DFT results

According to optPBE-vdW, Mg2Zn3STe4 in R3m has an electron effective mass m* of 0.17 m_0.
According to PBEsol+DMFT, Ir3Co4Ru in Cm has a largest long-lived d-shell local moment in the paramagnetic state of 0.457 μB, an instantaneous d-shell moment (maximum over sites) of 1.565 μB and a ratio of the quasiparticle effective mass to the band mass of 1.543.
According to GGA-PBEsol, ordered GeS0.25Se0.75 in P4/mmm has a bulk modulus B of 68 GPa.
According to HSE12, Sr2AlNbO6 in P4/mmm (+1% strain applied along the [001] axis) has a computed band-gap energy of 2.3 eV.
According to r²SCAN+rVV10, SnPtS3Se in Pm has a computed band-gap energy of 1.0 eV.
According to r²SCAN, SrMg2Te3 in P-3m1 has an energy at which optical absorption first reaches 10 per micrometre of 3.044 eV, a reflectivity R(λ = 589 nm) of 24.49 %, a 589 nm refractive index of 2.959, an extinction coefficient k at 589 nm of 0.001, a 193 nm refractive index of 1.585 and an extinction coefficient k at 193 nm of 2.356.
According to GGA-PBEsol, TaMoNiAl in F-43m (-0.75% strain applied along the [001] axis) has a density of states within about 0.2 eV of the Fermi energy of 0.501 states/eV per atom, a mean magnitude of the group velocity on the Fermi surface of 2.404 10⁵ m/s, a strain energy per atom of 0.503 meV per atom and a σ (uniaxial, tension positive) of -1.424 GPa.
According to PET-OMat-S (machine-learned potential), CrFeNi6 in P4/mmm has a bulk modulus B of 165 GPa.
At the r²SCAN+D3(BJ) level, C4H8N10O8 in P-1 (at a pressure of 3 GPa) (remark: doubtful) shows a direction-averaged hole mass mh (harmonic mean) of 3.740 m_0.
At the PBEsol+DMFT level, Ni3Cd in I4/mmm (on the lattice of Ni3Zn) shows a computed band-gap energy of 0.0 eV.
According to GGA-PBEsol, Sr2RuPd3Ga4 in P-4m2 has an enthalpy of formation of -0.6 eV per atom.
At the r²SCAN level, Au7AgPdSn3 in Imm2 shows a density of states within about 0.4 eV of the Fermi energy of 0.270 states/eV per atom.